DFT results

Formula	Symmetry	Functional	Result
SrPt4Ga6	P-6m2, no. 187	r²SCAN	unscreened plasma energy of free electrons 5.11 eV; least unscreened plasma energy over polarisations 3.86 eV; lowest plasmon 14.18 eV; plasmonic quality −ε1/ε2 at 633 nm 0.76; sunlight absorbed by an opaque piece 31 %; daylight through a 10 nm film 31 %
CaMnBi2	P4/nmm, no. 129	r2SCAN+rVV10	unscreened plasma energy of free electrons 4.60 eV; least unscreened plasma energy over polarisations 0.34 eV; lowest plasmon 13.83 eV; sunlight absorbed by an opaque piece 49 %; daylight through a 10 nm film 38 %; width of hyperbolic range 0.96 eV
Ir2ZnIn	P4/mmm, no. 123	r²SCAN	unscreened plasma energy of free electrons 6.18 eV; least unscreened plasma energy over polarisations 5.79 eV; lowest plasmon 18.66 eV; sunlight absorbed by an opaque piece 42 %; daylight through a 10 nm film 27 %; width of hyperbolic range 0.00 eV
Y2CuZn	P4/mmm	r²SCAN	unscreened plasma energy of free electrons 4.20 eV; least unscreened plasma energy over polarisations 4.10 eV; lowest plasmon 12.24 eV; plasmonic quality −ε1/ε2 at 633 nm 0.11; sunlight absorbed by an opaque piece 44 %; daylight through a 10 nm film 38 %
SmIr2Ge2	P4/nmm, no. 129	r²SCAN	unscreened plasma energy of free electrons 3.99 eV; least unscreened plasma energy over polarisations 2.15 eV; lowest plasmon 18.67 eV; sunlight absorbed by an opaque piece 45 %; daylight through a 10 nm film 28 %; width of hyperbolic range 0.00 eV
Ba4BiSn3O12	Im-3m, no. 229	r²SCAN	unscreened plasma energy of free electrons 1.92 eV; lowest plasmon 0.86 eV; interband onset 1.90 eV; width of clear window above plasmon 1.04 eV; sunlight absorbed by an opaque piece 83 %; daylight through a 10 nm film 86 %
NiSe	R-3m, no. 166	r2SCAN+rVV10	unscreened plasma energy of free electrons 4.67 eV; least unscreened plasma energy over polarisations 2.79 eV; lowest plasmon 3.58 eV; width of clear window above plasmon 0.00 eV; plasmonic quality −ε1/ε2 at 633 nm 0.81; sunlight absorbed by an opaque piece 39 %
YbRhSn	P-62m, no. 189	r²SCAN	unscreened plasma energy of free electrons 2.48 eV; least unscreened plasma energy over polarisations 2.31 eV; lowest plasmon 14.40 eV; plasmonic quality −ε1/ε2 at 633 nm 0.21; sunlight absorbed by an opaque piece 40 %; daylight through a 10 nm film 29 %
La2PdGa7	P4mm, no. 99	r²SCAN	unscreened plasma energy of free electrons 3.30 eV; least unscreened plasma energy over polarisations 2.38 eV; lowest plasmon 13.52 eV; plasmonic quality −ε1/ε2 at 633 nm 0.17; sunlight absorbed by an opaque piece 36 %; daylight through a 10 nm film 18 %
HTeSe2	C2/m, no. 12	r2SCAN+rVV10	unscreened plasma energy of free electrons 6.20 eV; least unscreened plasma energy over polarisations 0.69 eV; lowest plasmon 4.78 eV; width of clear window above plasmon 0.00 eV; plasmonic quality −ε1/ε2 at 633 nm 0.92; sunlight absorbed by an opaque piece 31 %
SrNiIn3	I4mm	r²SCAN	unscreened plasma energy of free electrons 5.22 eV; lowest plasmon 11.16 eV; plasmonic quality −ε1/ε2 at 633 nm 0.40; sunlight absorbed by an opaque piece 37 %; daylight through a 10 nm film 30 %; width of hyperbolic range 0.00 eV
VFe2Zn	P4/mmm	r²SCAN	unscreened plasma energy of free electrons 2.43 eV; least unscreened plasma energy over polarisations 1.01 eV; lowest plasmon 14.61 eV; sunlight absorbed by an opaque piece 42 %; daylight through a 10 nm film 14 %; width of hyperbolic range 0.00 eV
YHfNi2As2	P6_3/mmc, no. 194	r²SCAN	unscreened plasma energy of free electrons 3.05 eV; least unscreened plasma energy over polarisations 2.90 eV; lowest plasmon 17.45 eV; sunlight absorbed by an opaque piece 56 %; daylight through a 10 nm film 30 %; width of hyperbolic range 0.00 eV
In2RhS4	Imma, no. 74	r²SCAN	unscreened plasma energy of free electrons 2.24 eV; least unscreened plasma energy over polarisations 1.94 eV; lowest plasmon 17.14 eV; sunlight absorbed by an opaque piece 69 %; daylight through a 10 nm film 61 %; width of hyperbolic range 0.00 eV
Sr2MnCrO6	P4/mmm, no. 123	r2SCAN+U	unscreened plasma energy of free electrons 1.79 eV; least unscreened plasma energy over polarisations 1.30 eV; lowest plasmon 11.64 eV; sunlight absorbed by an opaque piece 77 %; daylight through a 10 nm film 65 %; width of hyperbolic range 0.13 eV
YMg7	Fm-3m, no. 225	r²SCAN	unscreened plasma energy of free electrons 5.57 eV; lowest plasmon 11.07 eV; plasmonic quality −ε1/ε2 at 633 nm 0.85; sunlight absorbed by an opaque piece 25 %; daylight through a 10 nm film 29 %; mean interband ε2 from 800 to 2500 nm 38